Calculated properties

Compound; Symmetry; System; Method; Remark; Result
sodium lithium rhodium sulfide NaLi2Rh3S6; R-3; -; r²SCAN; -; calculated bandgap energy 1.21 eV
Zr2In9 intermetallic; P-3m1; -; r²SCAN; -; density of electronic states g(E) within roughly 0.4 eV on either side of the Fermi level 0.413 states/eV per atom
Fe3CoNi intermetallic; R3m; (11-20) surface, 6.1 Å film; PBEsol; not the ground state; net magnetic moment μ 2.08 Bohr magnetons per atom
Se6 Ta1 Te2 W3; P3m1; Sb on the Te site (next to 3 Ta), 1 in 6; r²SCAN; doubtful: it includes the strain energy of another functional's geometry; ΔE_sub 0.88 eV